Calculated properties

Formula  System  Method  Remark  Result
methylated amorphous SiO2 (a model of SiOCH), with 2.8 Si-CH3 and 1.4 OH per nm²  phenol adsorbed, 1.45 nm² cell  r²SCAN+rVV10  one patch of a glass that a learned potential made; the slab may have a lower form  μ$_{cell}$(after adsorption) − μ$_{cell}$(before adsorption), positive for the positive end outward -0.12 e Å; zero-point energy correction to the adsorption energy 0.05 eV; entropy of adsorption in the harmonic approximation at 250 °C and 1 bar -179 J/(mol K)
formation of iPr-amd* and SiCl* from SiClN(C(CH$_3$)(NCH(CH$_3$)$_2$))(CH(CH$_3$)$_2$)* on the CoSi$_2$(111) surface terminated by Si atoms  iPr-amd: N,N'-diisopropylacetamidinate  harmonic transition-state theory on optB88-vdW//rev-vdW-DF2  the same calculation in rev-vdW-DF2 missed its lab check on barriers  base-10 logarithm of the forward reaction rate constant in s⁻¹ at 200 °C -0.4; base-10 logarithm of the forward reaction rate constant in s⁻¹ at 300 °C 2.0; base-10 logarithm of the forward reaction rate constant in s⁻¹ at 400 °C 3.6; log10 of the site-normalized backward rate constant in s⁻¹ at unit coverages, 300 °C 4.8
SiHI3 adsorbed on Si-terminated C54-TiSi2(111)  -  optB88-vdW//rev-vdW-DF2  the same calculation in rev-vdW-DF2 missed its lab check; some starts fell apart, so it may be short-lived  ΔE$_{ads}$ (negative for stable adsorption) -0.75 eV; formation energy relative to HI(g), SiH$_4$(g) and H$_2$(g) -2.82 eV
bare TiN(100)  reaction Hf(OiPr)4 → Hf(OiPr)3* + OiPr* (Hf(OiPr)4 = tetraisopropoxohafnium), 1.78 nm² cell  optB88-vdW//r²SCAN+rVV10  not checked against measurements  ΔE, separated reactants → adsorbed products, annealed surface -2.58 eV
a free-standing (0001) film of 6 cation layers cut from α (corundum, R-3c) Ga2O3  indexed on a 5.0 × 5.0 × 13.4 Å cell, with 2 H2O taken up on each face per 22 Å² cell  PBEsol on r²SCAN+rVV10 geometries  the same calculation in r2SCAN+rVV10 missed its lab check  surface energy (mean of both faces, relative to the crystal and free H2O at 0 K) -0.54 J m-2; adsorption energy per H$_2$O relative to the bare film (negative if favorable) -1.109 eV
Pb single atom on pristine 1T-phase HfS$_2$ monolayer, free-standing  adsorbed state, relaxed  r²SCAN+rVV10  the spin state depends on the k-mesh  Hirshfeld moment on Pb 0.06 μB; net spin magnetization 2 μB
reaction Al(C2H5)3Cl* + ScCp2* → Sc(C2H5)Cp2* + Al(C2H5)2Cl* on Al/Sc-terminated Al3Sc(111)  -  harmonic transition-state theory on RPBE//rev-vdW-DF2  close to its periodic image, so may depend on the cell's size; only an estimate, as no saddle converged  log10 of the site-normalized forward rate constant in s⁻¹ at unit coverages, 200 °C -1.4; log10 of the site-normalized forward rate constant in s⁻¹ at unit coverages, 300 °C 0.6; log10 of the site-normalized forward rate constant in s⁻¹ at unit coverages, 400 °C 2.0; log10 of the site-normalized backward rate constant in s⁻¹ at unit coverages, 300 °C 1.6
dissociative electron attachment to gas-phase AlBrI$_2$ yielding AlI$_2$⁻ + Br  -  PBE0-D3(BJ)//ωB97X-D3(BJ)  not checked against measurements  0 K thermochemical threshold energy 1.48 eV
scission of CHNH$_2$* into CHNH* and H* on the (011) face of IrSi terminated by Si (axes b < a < c)  -  rev-vdW-DF2  -  N–H distance in the transition state, breaking bond 1.36 Å; magnitude of the imaginary frequency at the transition state in the rigid-slab approximation 1328 cm^-1; net atomic Bader charges summed over the adsorbate in the transition state -1.08 e; ΔZPE‡ (forward) -0.19 eV
breaking of the Si–H bond in SiHF$_2$-H by aqueous HF$_2$⁻  3 additional explicit water molecules, 1 M etchant, associative mechanism  PBE0-D3(BJ)/SMD//B3LYP-D4  this method missed its lab check; the change with temperature is unreliable  base-10 logarithm of the per-bond Eyring rate in s⁻¹ at 80 °C and an etchant concentration of 1 mol L⁻¹ 6.5
bare NiSi (010) substrate (Pnma axes, b < a, c)  surface Si atom (bonded to 4 Ni, and to S of the adsorbate; level with the adsorbate-free surface's top heavy atom) beside reacted MeSH (split into CH3S (on Si) and H (on Si)), areal coverage of 0.89 per square nanometer  r²SCAN ΔSCF on r²SCAN+rVV10 geometries  its lab check passed, but had no case like this; the thin slab distorts; the surface is metastable, as it has a lower form; other products may be lower  Si 2p3/2 binding energy (referenced to the Fermi level, calibrated to one measured line) 99.46 eV; binding energy offset of the silicon 2p3/2 photoemission peak from the substrate's own peak -0.11 eV; initial-state contribution to the Si 2p3/2 core-level shift relative to the substrate peak 0.02 eV; final-state component of the Si 2p3/2 CLS (referenced to the substrate line) -0.13 eV
5-atom cobalt cluster on the (111) surface of copper  without surface reaction  r²SCAN+rVV10  this method missed its lab check  energy of the heaped or upright form less the flat-lying form 0.34 eV
cyclo-[CH(SiI)CHCHCHCH] on Si-terminated NbSi$_2$(10$\bar{1}$2)  -  rev-vdW-DF2  -  shortest interfacial I–Si bond, adsorbate I to surface Si 3.08 Å; shortest interfacial Si–Nb bond, adsorbate Si to surface Nb 2.61 Å; minimum Si(ads)-Si(surf) bond distance 2.65 Å; shortest interfacial C–Si bond, adsorbate C to surface Si 1.94 Å; shortest interfacial C–Nb bond, adsorbate C to surface Nb 2.77 Å; internal I-Si bond length of the adsorbate 2.61 Å
amorphous oxide of In and Ga in the atomic ratio 2:1  Ga atom (neighbours O at 1.83, 1.83, 1.85 and 1.89 Å; nearest metal Ga at 3.06 Å; 2.13 Å from the defect) at an O vacancy (charge +2; the missing O was bonded to 3 In and 1 Ga; nearest metals In at 2.1 Å, Ga at 2.1 Å, In at 2.4 Å, In at 2.7 Å and Ga at 3.1 Å)  HSE06 ΔSCF on r²SCAN geometries  not checked against measurements; a learned potential made the glass; without the cell's charged background, about 0.2 eV higher per unit of positive charge  E$_B$(Ga 2p) − ⟨E$_B$(Ga 2p, defect-free film)⟩ 0.54 eV
Ru5 on S-deficient monolayer MoS$_2$ (freestanding, one S vacancy per 16 top S sites)  best structure from the search, no reaction with the substrate  rev-vdW-DF2  the same calculation in r2SCAN+rVV10 missed its lab check  E$_f$/atom, referenced to the bulk metal 2.14 eV; binding energy per atom relative to free atoms (positive = bound) 5.02 eV
CH3CH2I adsorbed on Mo(110) precovered with 2.7 CH2CHCH2 per nm²  1.12 nm² cell  rev-vdW-DF2  -  shortest interfacial I–Mo bond, adsorbate I to surface Mo 2.82 Å; longest carbon-hydrogen bond length in the adsorbate 1.11 Å; C–C bond distance in the adsorbate 1.50 Å; internal C-I bond length of the adsorbate 2.42 Å